Calculated properties

bilayer of GaSe-type In2SSe (S-In-In-Se from the bottom) on GaSe-type In2SSe (Se-In-In-S from the bottom) midway between AbbA BaaB and AbbA CbbC stacking, sites lettered from the bottom, anions in capitals by DFT-LDA (remark: not checked against measurements) → energy relative to AbbA BaaB stacking 21.62 meV per unit cell, spacing of the atomic planes bounding the van der Waals gap 2.928 angstrom
bilayer of GaSe-type GaInTe2 (Te-Ga-In-Te from the bottom) on GaSe-type GaInTe2 (Te-In-Ga-Te from the bottom) in AbbA AccA stacking, sites lettered from the bottom, anions in capitals by DFT-LDA (remark: not checked against measurements) → energy relative to AbbA BaaB stacking 89.96 meV per unit cell, spacing of the atomic planes bounding the van der Waals gap 4.187 angstrom
bilayer of GaSe-type GaInS2 (S-Ga-In-S from the bottom) in AbbA CbbC stacking, sites lettered from the bottom, anions in capitals by DFT-LDA (remark: not checked against measurements) → energy relative to AbbA BaaB stacking 1.94 meV per unit cell, spacing of the atomic planes bounding the van der Waals gap 2.865 angstrom, potential step (top vacuum minus bottom vacuum) -744.2 mV, rigid-layer shear (C) mode frequency 16.9 cm^-1, out-of-plane rigid-layer mode frequency 26.7 cm^-1
antiparallel bilayer of GaSe-type InS in AbbA CbbC stacking, sites lettered from the bottom, anions in capitals by DFT-LDA (remark: not checked against measurements) → energy relative to AbbA BaaB stacking -1.09 meV per unit cell, spacing of the atomic planes bounding the van der Waals gap 2.736 angstrom, rigid-layer shear (C) mode frequency 17.8 cm^-1, out-of-plane rigid-layer mode frequency 25.9 cm^-1
antiparallel bilayer of GaSe-type AlSe with its upper layer shifted 1/6 of the cell's long diagonal from AbbA AccA stacking, sites lettered from the bottom, anions in capitals, AbbA BaaB is at 1/3 by r²SCAN+rVV10 (remark: not checked against measurements) → energy relative to AbbA BaaB stacking 36.52 meV per unit cell, spacing of the atomic planes bounding the van der Waals gap 3.699 angstrom
bilayer of GaSe-type Ga2SeTe (Se-Ga-Ga-Te from the bottom) on GaSe-type Ga2SeTe (Te-Ga-Ga-Se from the bottom) midway between AbbA BaaB and AbbA CbbC stacking, sites lettered from the bottom, anions in capitals by HSE06-D3(BJ) on r²SCAN+rVV10 geometries (remark: not checked against measurements; sensitive to the layer spacing, which this method didn't relax) → energy relative to AbbA BaaB stacking 19.07 meV per unit cell